1. Ge (germanium), sulfur on a lattice site paired with gallium on a lattice site (SGe–GaGe), at the measured lattice, charge 0, spin 1/2, about C3v symmetry, nucleus: Ge with 4 Ge at 2.45 Å, 7.94 Å from the atom with the most spin, mean of 6 alike: DD-PBE0 on HSE06 geometries (remark: the cell is far too small for this state; sensitive to the k-mesh; the isotropic part lacks core polarization) ⁷³Ge Fermi contact hyperfine interaction -13.1 MHz, anisotropic ⁷³Ge hyperfine coupling constant b (A∥ = a + 2b) -0.23 MHz
2. zinc-blende SiGe [F-43m], interstitial W, an ordered alloy, charge +1, spin 1/2, about C3v symmetry, nucleus: Ge with 4 Si at 2.40 Å, 4.92 Å from the atom with the most spin: r2SCAN on HSE06 geometries (remark: sensitive to the k-mesh; the isotropic part lacks core polarization) ⁷³Ge Fermi contact hyperfine interaction -20.0 MHz, anisotropic ⁷³Ge hyperfine coupling constant b (A∥ = a + 2b) -3.99 MHz
3. rutile germania, substitutional cadmium on the germanium site (CdGe), charge -1, spin 1/2, about D2h symmetry, nucleus: Ge with 6 O at 1.87 to 1.91 Å, 5.76 Å from the atom with the most spin, mean of 2 alike: PBEsol on HSE06 geometries (remark: the isotropic part lacks core polarization) ⁷³Ge Fermi contact hyperfine interaction 0.70 MHz, anisotropic ⁷³Ge hyperfine coupling constant b (A∥ = a + 2b) -0.02 MHz
4. AlN (aluminum nitride), substitutional titanium on the aluminum site paired with substitutional germanium on the aluminum site (TiAl–GeAl), charge -1, spin 1/2, about Cs symmetry, nucleus: Ge with 3 N at 1.96 to 1.98 Å and 1 Ti at 2.62 Å, part of the defect, 2.62 Å from the atom with the most spin: PBEsol on HSE06 geometries (remark: the isotropic part lacks core polarization) ⁷³Ge Fermi contact hyperfine interaction 43.6 MHz, anisotropic ⁷³Ge hyperfine coupling constant b (A∥ = a + 2b) 1.60 MHz